DFT results

PBEsol on r2SCAN+rVV10 geometries run on polar Pca2_1 Hf0.5Zr0.5O2(001) slab between the (110) faces of two tungsten electrodes shorted together, 8 cation planes thick, ordered alloy, bcc W strained to fit the film, single domain, polarization counted from cubic fluorite, with Sn in place of all the outermost cations at its top interface, polarized toward the top interface (remark: not checked against measurements; an interface reacted) finished: out-of-plane electric field in the film (negative when opposite to the polarization) = 3.6 MV/cm
TASK on r2SCAN+rVV10 geometries run on a shorted capacitor of polar (Pca21) HfO2 (001) between Mo(110) electrodes, 8 cation planes thick, bcc Mo strained to fit the film, abrupt single-domain model, polarization counted from cubic fluorite, with 1/2 O removed for each outermost cation at its top interface, polarized away from the top interface (remark: not checked against measurements) finished: out-of-plane electric field in the film (negative when opposite to the polarization) = 4.8 MV/cm
PBEsol on r2SCAN+rVV10 geometries run on polar Pca2_1 Hf0.5Zr0.5O2(001) slab between the (110) faces of two molybdenum electrodes shorted together, 8 cation planes thick, ordered alloy, bcc Mo strained to fit the film, single domain, polarization counted from cubic fluorite, with In in place of all the outermost cations and 1/2 O removed for each outermost cation at its top interface, polarized away from the top interface (remark: not checked against measurements; an interface reacted) finished: out-of-plane electric field in the film (negative when opposite to the polarization) = -10.0 MV/cm
PBEsol on r2SCAN+rVV10 geometries run on short-circuited Mo(110)/wurtzite Al0.67Sc0.33N(0001)/Mo(110) capacitor, 8 cation planes thick, ordered alloy with zigzag chains of the rarer cation, bcc Mo strained to fit the film, abrupt single-domain model, with 1/3 N added for each outermost cation at its top interface, polarized toward the top interface (remark: not checked against measurements) finished: out-of-plane electric field in the film (negative when opposite to the polarization) = 2.8 MV/cm